Calculated properties

Pt4Zn3Au in Fmm2, orthorhombic by SG4 => density of states N(E) averaged over approximately E_F ± 0.4 eV 0.408 states/eV per atom, excess enthalpy over a mechanical mixture of Pmmn PtZn and Pmmn PtAu -3.483 meV atom⁻¹
Mg2Au4CuSn in R-3m, rhombohedral, (10-10) facet, 6.6 Å thick film by r2SCAN => surface energy 0.9 J/m2
Ba2TeH2 in I4/mmm, tetragonal, (101) facet, 12.4 Å thick film by PET-OMAD-S (machine-learned potential) => surface energy 0.5 J/m2
NiPt in C2/m, monoclinic by HISS => net spin moment 0.7 μB per atom [experiment: NiPt (disordered, Fm-3m): saturation moment per atom = 0.25 μB (disordered, vibrating sample magnetometer)]
In3Te4 in R-3m, rhombohedral, niobium substitutional on indium (site 1 of 2), sublattice concentration 1/12 by SOGGA => density of states N(E) averaged over approximately E_F ± 0.4 eV 0.445 states/eV per atom
VIr3In2 in P4/mmm, (110) surface, 4.1 Å film by r2SCAN => density of states N(E) averaged over approximately E_F ± 0.2 eV 0.685 states/eV per atom
Pd5Au2Al in I4/mmm, tetragonal, neutral palladium-site vacancy (next to 4 Al and 8 Pd), supercell size: 32 atoms, reference: pure elements by r2SCAN => formation energy 0.9 eV
VPt2Se6 in P-31m, In substituting for Pt, 25% In by PBEsol+DMFT => largest lasting magnetic moment of any d shell in the paramagnetic regime 1.699 μ_B, max. instantaneous d moment 2.297 μ_B
MnNiSe2O8 in P-3m1, trigonal by HSE06 (remark: not the ground state) => calculated largest gap near E_F 3.862 eV, calculated HOMO-LUMO gap 3.862 eV, max. atomic spin moment m_s 4.643 μ_B
TaRh2Ni in P4/mmm, neutral Rh vacancy, 32-atom cell, from the pure elements by PBEsol => formation energy 2.5 eV
In2Ga5As2Sb5 in Imm2, orthorhombic, tellurium substitutional on arsenic, sublattice concentration 1/4 by HSE06 => calculated HOMO-LUMO gap 0.000 eV
MgTiIrPt in I-4m2, tetragonal, (100) facet, 4.1 Å thick film by r2SCAN+SOC (remark: doubtful: it includes the strain energy of another functional's geometry) => surface energy 1.9 J/m2
ilmenite-type MgGeO3 in R-3, Ru substituting for Ge, 1 in 8 by LDA (remark: doubtful: it includes the strain energy of another functional's geometry) => energy of substitution 3.4 eV
PtNi2Si3 in R3m, rhombohedral, aluminum substitutional on silicon (site 1 of 3), sublattice concentration 1/12 by r2SCAN+SOC => energy of substitution -0.6 eV
BaSe2S in P-421m, tetragonal, (100) facet, 7.1 Å thick film by r2SCAN => ionisation energy 5.4 eV
Mn2AlSi in I4/mmm, tetragonal, (100) facet, 5.6 Å thick film by HSE06 => electron work function 4.2 eV
Cd3Hg3S4Se2 in P3m1, trigonal, iodine substitutional on selenium (next to 4 Cd), sublattice concentration 1/6 by PBEsol+D3 => calculated HOMO-LUMO gap 0.000 eV
MgBe2Te3 in Cc, monoclinic, (010) facet, 12.6 Å thick film by mBEEF => ionisation energy 5.8 eV
Heusler ScAg2In, neutral indium-on-silver antisite defect, supercell size: 64 atoms, reference: pure elements by PET-OMAD-S (machine-learned potential) => formation energy 0.5 eV
Sc5Sb4Bi in Immm, orthorhombic by HSE06 => density of states N(E) averaged over approximately E_F ± 0.4 eV 0.126 states/eV per atom
Zn2WO4 in C2/c by SOGGA => harmonic average of the effective mass of holes over crystal directions 0.460 m₀
PdNi3 in C2/m, (010) surface, 6.4 Å film by LDA => electron work function 4.6 eV
Sr3Ag2Zn2P4 in P-3m1, trigonal, tellurium substitutional on phosphorus (3-fold site), sublattice concentration 1/12 by vdW-DF2 => density of states N(E) averaged over approximately E_F ± 0.4 eV 0.219 states/eV per atom
TaSi2 in P3212, trigonal, antimony substitutional on tantalum, sublattice concentration 1/9 by vdW-DF3-opt2 (remark: doubtful: it includes the strain energy of another functional's geometry) => energy of substitution 5.4 eV